First-principles data

formula, symmetry, case, method, remark, result
Cd5HgS2Se4, P1, -, DFT-r2SCAN, -, mean separation ⟨d⟩ between mercury and its 4 closest neighbors 2.632 Å
Nb7Fe6, R-3m, -, MACE-MPA-0 (machine-learned potential), -, lowest Γ-point phonon frequency excluding acoustic modes (imaginary reported as negative) 73.22 cm⁻¹
RhGa4Al, I4/mcm, -, MACE-MPA-0 (machine-learned potential), -, single-crystal elastic constant C44 28.66 GPa; ν_VRH 0.300
Ti4Ni2P3, Amm2, -, MACE-MPA-0 (machine-learned potential), -, shear modulus (VRH average) 86.07 GPa; aggregate Young's modulus Y (VRH) 220.9 GPa; ν_VRH 0.283; polycrystalline P-wave velocity 7.107 km/s; polycrystalline transverse sound velocity 3.909 km/s; θ_D from the mean sound velocity 549.4 K
Rh3Ni2CuAl6, C2/m, -, DFT-HSE06, -, DOS near E_F (about ±0.4 eV) 0.321 states/eV per atom
Ta5Pt, C2/m, -, HISS, -, calculated E_gap 0.00 eV
HfZrNbS6, -, "neutral antisite niobium on the zirconium sublattice in a sheet, 36-atom cell, from the pure elements", DFT-HSE06, doubtful: it includes the strain energy of another functional's geometry, formation energy 1.52 eV
Sr2PdGe2, C2/m, "(010) surface plane, 8.8 Å film", DFT-HSE06, doubtful: it includes the strain energy of another functional's geometry, surface energy 0.78 J m-2
Rb4BeP2, R-3m, "(11-20) surface plane, 14.4 Å film", DFT-HSE06, -, average distance from each atom to its closest neighbor 2.763 Å; film thickness (nucleus to nucleus) 11.96 Å; minimum nearest-neighbour distance 1.990 Å
calcium monophosphide, P-62m, "phosphorus-site tin (site 1 of 2), 1 in 18", mBEEF, doubtful, net magnetic moment of the simulation cell (spin only) 0.500 Bohr magnetons; maximum local spin moment 0.123 Bohr magnetons
Al3N2P, I-4m2, "neutral aluminum-site vacancy (next to 4 N), 54-atom cell, from the pure elements", r2SCAN+D4, -, formation energy 5.27 eV
TiMoC, I41md, -, DFT-r2SCAN, -, DOS near E_F (about ±0.2 eV) 0.653 states/eV per atom
Y2Sc2O, P4/mmm, "neutral antisite scandium on the yttrium sublattice, 30-atom cell", DFT-r2SCAN, -, DOS near E_F (about ±0.4 eV) 1.084 states/eV per atom
MgCd5HgTe7, P1, "tellurium-site iodine (site 5 of 7), 1 in 14", r2SCAN+rVV10+SOC, doubtful: it includes the strain energy of another functional's geometry, substitutional energy 0.69 eV
ScCu9In2, C2/m, "neutral antisite copper on the indium sublattice, 36-atom cell", DFT-HSE06, -, DOS near E_F (about ±0.4 eV) 0.383 states/eV per atom
HfAuZn4, P6/mmm, "neutral antisite gold on the hafnium sublattice, 36-atom cell", DFT-r2SCAN, -, DOS near E_F (about ±0.4 eV) 0.325 states/eV per atom
ScZrIrAg, F-43m, "(110) surface, 4.7 Å film", DFT-r2SCAN, -, average distance from each atom to its closest neighbor 2.654 Å; film thickness (nucleus to nucleus) 2.494 Å; minimum nearest-neighbour distance 2.575 Å
Sc2CS, R-3m, "neutral S vacancy, 28-atom cell", DFT (LDA), -, DOS near E_F (about ±0.4 eV) 0.228 states/eV per atom
germanium dioxide, Pnma, "(100) surface plane, 7.2 Å film", DFT-HSE06, -, surface energy 1.38 J m-2
PtCuAl, P-3m1, -, DFT-r2SCAN, -, cell length a 4.253 Å; lattice parameter c 5.219 Å; mass per unit volume 11.60 g/cm3; average distance from each atom to its closest neighbor 2.547 Å; minimum nearest-neighbour distance 2.515 Å
ZnSnGe2O7, C2, "neutral antisite zinc on the germanium sublattice, 33-atom cell, from the pure elements", MACE-MPA-0 (machine-learned potential), -, formation energy 4.00 eV
MgRuCoGe, F-43m, "(110) surface plane, 6.3 Å film", DFT-r2SCAN, "doubtful: the cells may be in different spin or electronic states, so their differences needn't come from the stated change", surface energy 1.47 J m-2
Zr4V8W4C5N3, Fmm2, -, r2SCAN+SOC, doubtful: it includes the strain energy of another functional's geometry, E_form -0.55 eV atom⁻¹
TaNb2Ru5, Pbam, "tantalum-site titanium, 1 in 4", DFT-HSE06, doubtful: it includes the strain energy of another functional's geometry, substitutional energy -0.44 eV
ZrNb2MoS8, Pmm2, -, HSE06+D3(BJ), -, total magnetic moment per atom 0.06 Bohr magnetons per atom
LaSc2Ga4, Immm, "(100) surface plane, 8.1 Å film", DFT-PBEsol, -, work function φ 3.75 eV
MoPd4, I4/m, -, HISS, -, DOS near E_F (about ±0.4 eV) 0.533 states/eV per atom
Sr3RuFe2O9, P-3m1, "iron-site iridium, 1 in 6", SOGGA, -, DOS near E_F (about ±0.4 eV) 0.432 states/eV per atom; spin polarization near E_F 16.26 %; net magnetic moment of the simulation cell (spin only) 26.61 Bohr magnetons; maximum local spin moment 3.326 Bohr magnetons
TaNbRu6, I4/mmm, "tantalum-site hafnium, 1 in 4", r2SCAN+SOC, -, DOS near E_F (about ±0.4 eV) 1.102 states/eV per atom
2H-copper aluminum oxide, -, "aluminum-site titanium, 1 in 18", DFT (LDA), doubtful: it includes the strain energy of another functional's geometry, substitutional energy 1.61 eV
rutile vanadium dioxide, P42/mnm, "oxygen-site carbon, 1 in 16", DFT-r2SCAN, -, cell length a 4.590 Å; lattice parameter c 2.840 Å; average bond length at the dopant site (3 nearest neighbors) 1.931 Å; relative change in volume per atom 2.514 %
Zr2WMoS8, Pm, "Ta substituting for Zr (site 2 of 2), 1 in 8", HSEsol, -, DOS near E_F (about ±0.4 eV) 0.327 states/eV per atom